formula, space group, case, theory, remark, result
Ag5Sn, C2, -, r²SCAN, -, shortest distance from Sn to its first shell of neighbours 2.940 Å; longest distance from Sn to its first shell of neighbours 2.969 Å
InAl3N2As2, P3m1, -, HSE, -, energy of formation -0.35 eV/atom
BaSi, Imma, using the BaAl cell parameters, N12, -, density of states within about 0.2 eV of the Fermi level 0.377 states/eV per atom; mean Fermi velocity 4.430 10⁵ m/s
K3F2Br, Immm, -, r²SCAN+D3(BJ), -, mean electronic relative permittivity 2.163; long-wavelength refractive index (mean over directions) 1.471
Sc2InGaN4, P3m1, +0.8% uniaxial strain along [0001], MACE-MPA-0+D3(BJ) (machine-learned potential), -, "energy relative to the unstrained cell 0.290 meV/atom; uniaxial stress, positive in tension 0.842 GPa"
YAl2B2N5, Imm2, -, r²SCAN, -, volume 9.5 Å³/atom
TaCo2P2, P-3m1, on the lattice of ZrCo2P2, DFT-LDA, -, density of states within about 0.2 eV of the Fermi level 0.585 states/eV per atom
ScCdPt4, F-43m, -, HSE, -, Poisson's ratio (Hill average) 0.353; longitudinal speed of sound in a polycrystal 4.261 km/s; transverse speed of sound in a polycrystal 2.032 km/s; elastic Debye temperature 263.1 K
ScGe2, Cmcm, -, r²SCAN, -, volume 18.4 Å³/atom
Tl2SnMg2Te4, C2/m, -, MS1, -, calculated band gap 0.73 eV
W2NiAl3, R-3m, -, rev-vdW-DF2, -, volume 13.7 Å³/atom
TiTaO4, I4_1md, -, r²SCAN, without LO-TO splitting, top optical phonon 820 cm-1
CdZn3Se2Te2, R3m, uniaxial strain ε = +2.25% along [11-20], HSE, -, lowest optical phonon at the zone centre (negative if imaginary) 30.36 cm⁻¹
Nb3MoW2Ru3Ni3, P-1, -, vdW-DF2, doubtful: it includes the strain energy of another functional's geometry, energy of formation -0.02 eV/atom
stannite Cu2ZnGeS4, I-42m, uniaxial strain ε = +0.8% along [001], GGA-PBEsol, without LO-TO splitting, top optical phonon 367 cm-1
NbTa2W3, P-3m1, -, DFT-LDA, -, density of states within about 0.2 eV of the Fermi level 0.743 states/eV per atom
ordered AlP0.4Sb0.6, C2, -, GGA-PBEsol, -, hole mass (harmonic mean over directions) 0.297 m_e; shear modulus (Hill average) 34.57 GPa; Young's modulus (Hill average) 88.09 GPa; highest zone-centre vibration of the computed cell 407.9 cm⁻¹; Poisson's ratio (Hill average) 0.274; Vickers hardness (empirical estimate) 5.220 GPa
YPt3B2, P6/mmm, -, GGA-PBEsol, -, density of states within about 0.2 eV of the Fermi level 0.581 states/eV per atom; shear modulus (Hill average) 96.20 GPa; Young's modulus (Hill average) 253.2 GPa; elastic constant C11 362.1 GPa; elastic constant C12 163.2 GPa; elastic constant C13 168.0 GPa
Zn3S2Te, P3m1, "(0001) biaxial strain, ε = -1%", HSE, -, calculated band gap 1.23 eV
BSiPN4, R3, -, r²SCAN, -, calculated band gap 4.79 eV
TiTa2C2, Immm, -, GGA-PBEsol, -, lowest optical phonon at the zone centre (negative if imaginary) 156.8 cm⁻¹
YCuAu2, I4/mmm, using the YPtAu2 cell parameters, BEEF-vdW, -, density of states within about 0.2 eV of the Fermi level 0.519 states/eV per atom; mean Fermi velocity 5.056 10⁵ m/s
Rb2MoOBr5, I4mm, on the lattice of Cs2MoOBr5, HSE, -, net moment 0.11 μB/atom
Ga2B2P3Sb, R3m, -, r²SCAN0, -, volume 17.3 Å³/atom
AlB2N3, Imm2, -, BEEF-vdW, -, calculated smallest direct gap 3.591 eV
AgRhCu3, P2/m, -, r²SCAN, -, longitudinal speed of sound in a polycrystal 4.805 km/s; transverse speed of sound in a polycrystal 2.296 km/s; elastic Debye temperature 324.9 K
Ir2CuAl, P4/mmm, -, GGA-PBEsol, -, density of states within about 0.2 eV of the Fermi level 0.938 states/eV per atom; mean Fermi velocity 3.082 10⁵ m/s; shear modulus (Hill average) 107.3 GPa; Young's modulus (Hill average) 282.6 GPa; elastic constant C11 439.1 GPa; elastic constant C12 120.7 GPa
CaMoSe4, I4_1/a, -, PET-OMAD-S (machine-learned potential), -, elastic constant C44 12.08 GPa; Poisson's ratio (Hill average) 0.365; longitudinal speed of sound in a polycrystal 3.316 km/s; transverse speed of sound in a polycrystal 1.529 km/s; elastic Debye temperature 172.6 K
Al3In3SbAs5, Cm, -, HSE, doubtful, mean electron mass 0.20 m_e
Be3Cd5S8, R3m, -, MS-B86bl, -, hole mass (harmonic mean over directions) 0.518 m_e
CaScTaAu2, I-4m2, -, PET-MAD-S 1.6 (machine-learned potential), -, shear modulus (Hill average) 24.46 GPa; Young's modulus (Hill average) 67.29 GPa; elastic constant C11 119.8 GPa; elastic constant C12 55.74 GPa; elastic constant C13 84.23 GPa; elastic constant C33 142.7 GPa
BaMgHg2Al2, P-3m1, -, r²SCAN+SOC, -, density of states within about 0.2 eV of the Fermi level 0.398 states/eV per atom